Calculated properties

Within rev-vdW-DF2, SnZnO2 in P4/nmm, No. 129 is found to have a mean electron mass of 0.37 electron masses.
Within DFT-LDA, ZrSi2O6 in C222, No. 21 (-4.5% equibiaxial strain in (100)) is found to have a mean electron mass of 0.61 electron masses.
Within DFT (r2SCAN), GeSi3O8 in Cmmm, No. 65 is found to have a mean electron mass of 0.44 electron masses.
Within PBE+D3(BJ), Ag4ClI3 in P3m1, No. 156 (+2% uniaxial deformation along [11-20]) is found to have a mean electron mass of 0.24 electron masses.
Within PBE+D3, LiCuS in P63/mmc, No. 194 (+2% equibiaxial strain in (0001)) is found to have a mean electron mass of 0.17 electron masses.
AgP2 in P21/c, No. 14 (+1% equibiaxial strain in (001)) was studied in PBEsol+D3 (remark: doubtful), where its mean electron mass equals 0.37 electron masses.
Ba3ZrSn2O9 in P-3m1, No. 164 was studied in DFT (PBE), where its mean electron mass equals 0.32 electron masses.
Within LDA (VWN), 1T-HfS2 in P-3m1, No. 164 is found to have a mean electron mass of 0.52 electron masses.